Calculated properties

Task: estimate the GGA-PBEsol result for SrBiI (I4/mmm).
Answer: density ρ 6.87 g/cm^3 and total density of states (TDOS) at E$_F$ 0.21 per eV per atom

Task: estimate the r²SCAN result for NaB2P2 (P-3m1).
Answer: density ρ 2.56 g/cm^3, energy above the convex hull of competing phases 204 meV atom⁻¹, cohesive energy E$_c$ 4.31 eV atom⁻¹ and total density of states (TDOS) at E$_F$ 0.25 per eV per atom

Task: estimate the r²SCAN+rVV10 result for Hf$_4$In$_3$C$_2$Cl$_2$ (P-3m1).
Answer: density ρ 9.32 g/cm^3, energy above the convex hull of competing phases 9 meV atom⁻¹, cohesive energy E$_c$ 5.88 eV atom⁻¹ and total density of states (TDOS) at E$_F$ 0.20 per eV per atom

Q: What does r²SCAN+rVV10 give for CrSeCl (F-43m)?
A: The density ρ is 4.26 g/cm^3, the energy above the convex hull of competing phases is 11 meV atom⁻¹ and the cohesive energy E$_c$ is 3.76 eV atom⁻¹.

Q: What does r²SCAN give for MgPtP (F-43m)?
A: The density ρ is 8.09 g/cm^3, the energy above the convex hull of competing phases is 221 meV atom⁻¹, the cohesive energy E$_c$ is 4.22 eV atom⁻¹ and the total density of states (TDOS) at E$_F$ is 0.47 per eV per atom.

Q: What does GGA-PBE give for LaIr$_3$Al$_2$ (P6/mmm)?
A: The density ρ is 11.95 g/cm^3, the energy above the convex hull of competing phases is 14 meV atom⁻¹, the cohesive energy E$_c$ is 6.35 eV atom⁻¹ and the total density of states (TDOS) at E$_F$ is 0.65 per eV per atom.

Q: What does GGA-PBE give for Ba3Au (R-3m)?
A: The density ρ is 4.64 g/cm^3, the energy above the convex hull of competing phases is 26 meV atom⁻¹, the cohesive energy E$_c$ is 2.55 eV atom⁻¹ and the total density of states (TDOS) at E$_F$ is 1.17 per eV per atom.

Q: What does r²SCAN give for Lu$_2$Fe$_2$Ge$_2$C (C2/m)?
A: The density ρ is 9.34 g/cm^3, the cohesive energy E$_c$ is 5.31 eV atom⁻¹ and the total density of states (TDOS) at E$_F$ is 0.43 per eV per atom.